Simulation summary

Sr2Ir4SnSb3 [#115]
functional: r2SCAN
mean Bader charge (Sr): 1.42 e
mean Bader charge (Ir): -1.11 e
mean Bader charge (Sn): 0.62 e
mean Bader charge (Sb): 0.33 e

Cs2Li3GaSe4 [Ibam]
functional: r²SCAN+rVV10
mean Bader charge (Cs): 0.79 e
mean Bader charge (Li): 0.88 e
mean Bader charge (Ga): 1.03 e
mean Bader charge (Se): -1.31 e

MgFeVO4 [P41]
functional: r²SCAN+U
mean Bader charge (Mg): 1.75 e
mean Bader charge (Fe): 1.89 e
mean Bader charge (V): 1.96 e
mean Bader charge (O): -1.40 e

Tl3WBr6 [#14]
functional: r²SCAN+U+rVV10
mean Bader charge (Tl): 0.70 e
mean Bader charge (W): 1.58 e
mean Bader charge (Br): -0.61 e

Sc2Ni2Rh4C [#139]
functional: r2SCAN
mean Bader charge (Sc): 1.61 e
mean Bader charge (Ni): -0.08 e
mean Bader charge (Rh): -0.57 e
mean Bader charge (C): -0.77 e

Mg3PN [#62]
functional: r2SCAN
mean Bader charge (Mg): 1.67 e
mean Bader charge (P): -2.48 e
mean Bader charge (N): -2.52 e

Sn5S2I6 [#12]
functional: r²SCAN+rVV10
mean Bader charge (Sn): 1.03 e
mean Bader charge (S): -1.01 e
mean Bader charge (I): -0.52 e

VMoPd4 [Pmmm]
functional: r2SCAN
mean Bader charge (V): 1.14 e
mean Bader charge (Mo): 0.87 e
mean Bader charge (Pd): -0.50 e

CeRh3B2 [P6/mmm]
functional: r2SCAN
mean Bader charge (Ce): 1.40 e
mean Bader charge (Rh): -0.40 e
mean Bader charge (B): -0.11 e

PbPtI6 [C2/m]
functional: r²SCAN+rVV10
mean Bader charge (Pb): 1.01 e
mean Bader charge (Pt): 0.12 e
mean Bader charge (I): -0.19 e

CuPdF5 [#1]
functional: r²SCAN+U+rVV10
mean Bader charge (Cu): 1.45 e
mean Bader charge (Pd): 1.63 e
mean Bader charge (F): -0.62 e

Th7Te12 [#174]
functional: r²SCAN+rVV10
mean Bader charge (Th): 1.84 e
mean Bader charge (Te): -1.07 e

SbI5Cl6 [P-1]
functional: r²SCAN+rVV10
mean Bader charge (Sb): 2.33 e
mean Bader charge (I): 0.14 e
mean Bader charge (Cl): -0.51 e

MgTa2Ni9 [P4/mmm]
functional: r2SCAN
mean Bader charge (Mg): 1.59 e
mean Bader charge (Ta): 1.36 e
mean Bader charge (Ni): -0.48 e

BiPt2O6 [#162]
functional: r2SCAN
mean Bader charge (Bi): 2.17 e
mean Bader charge (Pt): 1.72 e
mean Bader charge (O): -0.94 e

BaMg2Ga6 [#71]
functional: r2SCAN
mean Bader charge (Ba): 1.25 e
mean Bader charge (Mg): 1.56 e
mean Bader charge (Ga): -0.73 e

Cs2Rb2TeSe [P4mm]
functional: r²SCAN+rVV10
mean Bader charge (Cs): 0.73 e
mean Bader charge (Rb): 0.76 e
mean Bader charge (Te): -1.48 e
mean Bader charge (Se): -1.51 e

Cs2CeCl4F2 [C2/m]
functional: r²SCAN+rVV10
mean Bader charge (Cs): 0.89 e
mean Bader charge (Ce): 2.37 e
mean Bader charge (Cl): -0.69 e
mean Bader charge (F): -0.70 e

ordered Rb0.5Na0.5AgBr2 [#23]
functional: r²SCAN+rVV10
mean Bader charge (Rb): 0.84 e
mean Bader charge (Na): 0.87 e
mean Bader charge (Ag): 0.44 e
mean Bader charge (Br): -0.65 e

RbLiPbO2 [#12]
functional: r²SCAN+rVV10
mean Bader charge (Rb): 0.81 e
mean Bader charge (Li): 0.87 e
mean Bader charge (Pb): 1.06 e
mean Bader charge (O): -1.38 e

Ti5MoMn4 [#123]
functional: r2SCAN
mean Bader charge (Ti): 1.03 e
mean Bader charge (Mo): -1.29 e
mean Bader charge (Mn): -0.96 e

SrScCmO4 [#36]
functional: r2SCAN
mean Bader charge (Sr): 1.58 e
mean Bader charge (Sc): 2.04 e
mean Bader charge (Cm): 2.05 e
mean Bader charge (O): -1.42 e

SrAg9Al2 [#141]
functional: r2SCAN
mean Bader charge (Sr): 1.46 e
mean Bader charge (Ag): -0.41 e
mean Bader charge (Al): 1.12 e

Mg4Rh7Sb6 [#229]
functional: r2SCAN
mean Bader charge (Mg): 1.63 e
mean Bader charge (Rh): -0.84 e
mean Bader charge (Sb): -0.10 e